SiF4 adsorbed on Pt(111) by rev-vdW-DF2 -> intra-adsorbate F–Si bond length 1.57 Å